Calculated properties

A neutral Cl-on-Os antisite in a sheet of OsO2Cl2 (20-atom cell, from the pure elements) was studied in SevenNet-l3i5 (machine-learned potential), where its formation energy E_f equals 9.4 eV.

A neutral Au vacancy (V_Au) in intermetallic InAuCuBi (space group P3m1) (supercell size: 36 atoms, reference: pure elements) was studied in PET-OMat-S (machine-learned potential), where its formation energy E_f equals 0.9 eV.

Within r2SCAN, a neutral Ca-on-Ag antisite defect (Ca_Ag) (site 1 of 3) in intermetallic CaAg6Al6 (space group C2/m) (supercell size: 26 atoms, reference: pure elements) is found to have a formation energy E_f of -1.0 eV.

A neutral Pd vacancy (V_Pd) in intermetallic Pt2Pd (space group I4/mmm) (Pd-rich limit, 27-atom supercell) was studied in HSE06 (remark: doubtful: it includes the strain energy of another functional's geometry), where its formation energy E_f equals 1.1 eV.

A neutral H interstitial (H_i) in intermetallic Cu3Al (space group P6_3/mmc) (Al-rich limit, 24-atom supercell) was studied in PET-OMAD-S (machine-learned potential), where its formation energy E_f equals 0.3 eV.

Within PBEsol, a neutral Ba vacancy (V_Ba) (site 1 of 2) in Ba3Fe2BiO9 (barium iron bismuth oxide) (space group P-3m1) (supercell size: 30 atoms, reference: pure elements) is found to have a formation energy E_f of 8.0 eV.

A neutral Sc vacancy (V_Sc) in intermetallic MgSc2Hf (space group P4/mmm) (supercell size: 48 atoms, reference: pure elements) was studied in PET-MAD-S 1.6 (machine-learned potential), where its formation energy E_f equals 1.7 eV.

A neutral Cr vacancy in Cr3GaTiSe8 (space group R3m) (26-atom cell, from the pure elements) was studied in r2SCAN, where its formation energy E_f equals 4.2 eV.

A neutral Zr vacancy (V_Zr) (site 3 of 3) in intermetallic Zr5Cu3 (space group P4/mmm) (Cu-rich limit, 32-atom supercell) was studied in HSE06 (remark: doubtful: it includes the strain energy of another functional's geometry), where its formation energy E_f equals 3.2 eV.

A neutral Ge-on-Te antisite defect (Ge_Te) in Ba4GeTeI2 (space group P2/m) (supercell size: 32 atoms, reference: pure elements) was studied in PBEsol, where its formation energy E_f equals 3.1 eV.

Within LDA, a neutral As vacancy (V_As) (3-fold site) in Ba2MgAl2As4 (barium magnesium aluminum arsenide) (space group C2/m) (supercell size: 36 atoms, reference: pure elements) (remark: doubtful: it includes the strain energy of another functional's geometry) is found to have a formation energy E_f of 3.2 eV.

Within PBEsol, a neutral Pt vacancy (V_Pt) in Y2PtNiC (yttrium platinum nickel carbide) (space group P4/mmm) (supercell size: 30 atoms, reference: pure elements) is found to have a formation energy E_f of 2.0 eV.